Formula  Symmetry  System  Method  Remark  Result
As2Te2Se  R-3m  electrons  HSE06 + SOC  -  highest power factor normalised by the relaxation time at 600 K 80 ×10¹⁰ W/(m K² s); highest power factor normalised by the relaxation time at 900 K 140 ×10¹⁰ W/(m K² s)
Ca2Bi2O5  P-1  electrons  r2SCAN + SOC  -  highest power factor normalised by the relaxation time at 900 K 3.4 ×10¹⁰ W/(m K² s)
copper gallium telluride (CuGaTe2)  P3m1  electrons  HSE06 + SOC  -  peak thermoelectric power factor per relaxation time at 600 K for a thermopower magnitude of 100 μV/K or more 40 ×10¹⁰ W/(m K² s)
HfGeTe  P4/nmm  holes  r2SCAN + SOC  The undoped crystal's own electrons and holes change the coefficient by 10 μV/K or more up to 10²¹ per cm³ at 300 K, up to 10²¹ at 600 K and up to 10²¹ at 900 K, and the second set's often at heavier doping and lower temperature too. Those values, of which some even have their sign reversed, hang on the overlap, and on giving electrons and holes the same relaxation time. r2SCAN can close a real gap. HSE06 gives these bands no gap  highest power factor normalised by the relaxation time at 600 K 0.042 ×10¹⁰ W/(m K² s)
barium strontium telluride (Ba4SrTe5)  R-3m  holes  HSE06 + SOC  -  peak thermoelectric power factor per relaxation time at 600 K for a thermopower magnitude of 100 μV/K or more 13 ×10¹⁰ W/(m K² s)
scandium zinc phosphide (ScZn3P3)  P63/mmc  holes  r2SCAN + SOC  The undoped crystal's own electrons and holes change the coefficient by 10 μV/K or more up to 10¹⁹ per cm³ at 600 K and up to 10²⁰ at 900 K, and the second set's often at heavier doping and lower temperature too. Those values hang on the gap, and on giving electrons and holes the same relaxation time. r2SCAN usually makes a gap too narrow  highest power factor normalised by the relaxation time at room temperature 5.6 ×10¹⁰ W/(m K² s); highest power factor normalised by the relaxation time at 600 K 16 ×10¹⁰ W/(m K² s)
NbBaO2N  P4mm  holes  HSE06 + SOC  -  highest power factor normalised by the relaxation time at room temperature 58 ×10¹⁰ W/(m K² s); highest power factor normalised by the relaxation time at 600 K 120 ×10¹⁰ W/(m K² s); highest power factor normalised by the relaxation time at 900 K 140 ×10¹⁰ W/(m K² s)
magnetoplumbite-type Ga12SrO19  -  electrons  r2SCAN + SOC  -  highest power factor normalised by the relaxation time at 600 K 6.0 ×10¹⁰ W/(m K² s); highest power factor normalised by the relaxation time at 900 K 10 ×10¹⁰ W/(m K² s)
calcium germanide (CaGe2)  P63mc  holes  HSE06 + SOC  -  highest power factor normalised by the relaxation time at 900 K 3.1 ×10¹⁰ W/(m K² s)
calcium aluminum nitride (Ca3AlN3)  P21/c  electrons  HSE06 + SOC  -  peak thermoelectric power factor per relaxation time at 600 K for a thermopower magnitude of 100 μV/K or more 8.7 ×10¹⁰ W/(m K² s); peak thermoelectric power factor per relaxation time at 900 K for a thermopower magnitude of 100 μV/K or more 22 ×10¹⁰ W/(m K² s)
fibrous red P  -  electrons  HSE06 + SOC  -  highest power factor normalised by the relaxation time at 600 K 24 ×10¹⁰ W/(m K² s); highest power factor normalised by the relaxation time at 900 K 28 ×10¹⁰ W/(m K² s)
tungsten molybdenum sulfide (WMoS4)  P-3m1  electrons  HSE06 + SOC  -  highest power factor normalised by the relaxation time at room temperature 13 ×10¹⁰ W/(m K² s); highest power factor normalised by the relaxation time at 600 K 35 ×10¹⁰ W/(m K² s); highest power factor normalised by the relaxation time at 900 K 56 ×10¹⁰ W/(m K² s)
CaBi6O20P4  P-1  holes  r2SCAN + SOC  The holes are so heavy that they may hop rather than move in bands, which the calculation assumes  highest power factor normalised by the relaxation time at 600 K 10 ×10¹⁰ W/(m K² s); highest power factor normalised by the relaxation time at 900 K 11 ×10¹⁰ W/(m K² s)
BaCu2S2  I4/mmm  holes  HSE06 + SOC  -  highest power factor normalised by the relaxation time at room temperature 24 ×10¹⁰ W/(m K² s); highest power factor normalised by the relaxation time at 600 K 54 ×10¹⁰ W/(m K² s); highest power factor normalised by the relaxation time at 900 K 76 ×10¹⁰ W/(m K² s)
Cu2ZnSiSe2S2  Fmm2  holes  HSE06 + SOC  -  highest power factor normalised by the relaxation time at room temperature 18 ×10¹⁰ W/(m K² s); highest power factor normalised by the relaxation time at 600 K 47 ×10¹⁰ W/(m K² s); highest power factor normalised by the relaxation time at 900 K 72 ×10¹⁰ W/(m K² s)
protactinium chloride (PaCl5)  C2/c  electrons  r2SCAN + SOC  The electrons are so heavy that they may hop rather than move in bands, which the calculation assumes  highest power factor normalised by the relaxation time at room temperature 4.2 ×10¹⁰ W/(m K² s); highest power factor normalised by the relaxation time at 600 K 3.3 ×10¹⁰ W/(m K² s); highest power factor normalised by the relaxation time at 900 K 2.6 ×10¹⁰ W/(m K² s)
Ca2GeS4  Pnma  holes  HSE06 + SOC  -  highest power factor normalised by the relaxation time at 900 K 25 ×10¹⁰ W/(m K² s)
bismuth magnesium vanadium oxide (BiMgVO5)  P21/c  electrons  r2SCAN + SOC  The electrons are so heavy that they may hop rather than move in bands, which the calculation assumes  highest power factor normalised by the relaxation time at 900 K 9.8 ×10¹⁰ W/(m K² s)
fergusonite TaLuO4  C2/c  holes  HSE06 + SOC  -  highest power factor normalised by the relaxation time at room temperature 8.5 ×10¹⁰ W/(m K² s); highest power factor normalised by the relaxation time at 600 K 22 ×10¹⁰ W/(m K² s); highest power factor normalised by the relaxation time at 900 K 31 ×10¹⁰ W/(m K² s)
ZnS  P3m1  holes  HSE06 + SOC  -  highest power factor normalised by the relaxation time at room temperature 9.3 ×10¹⁰ W/(m K² s); highest power factor normalised by the relaxation time at 600 K 27 ×10¹⁰ W/(m K² s); highest power factor normalised by the relaxation time at 900 K 48 ×10¹⁰ W/(m K² s)
C6H5NO7PbS  P-1  holes  HSE06 + SOC  -  highest power factor normalised by the relaxation time at 900 K 15 ×10¹⁰ W/(m K² s)
Al(OH)2Cl·2H2O  C2/c  holes  HSE06 + SOC  The holes are so heavy that they may hop rather than move in bands, which the calculation assumes  highest power factor normalised by the relaxation time at room temperature 8.2 ×10¹⁰ W/(m K² s); highest power factor normalised by the relaxation time at 600 K 7.3 ×10¹⁰ W/(m K² s); highest power factor normalised by the relaxation time at 900 K 6.6 ×10¹⁰ W/(m K² s)
BiSb3Te6  Cm  holes  HSE06 + SOC  -  highest power factor normalised by the relaxation time at 900 K 54 ×10¹⁰ W/(m K² s)
Rb2PbCl6  Fm-3m  holes  HSE06 + SOC  -  highest power factor normalised by the relaxation time at room temperature 23 ×10¹⁰ W/(m K² s); highest power factor normalised by the relaxation time at 600 K 37 ×10¹⁰ W/(m K² s); highest power factor normalised by the relaxation time at 900 K 44 ×10¹⁰ W/(m K² s)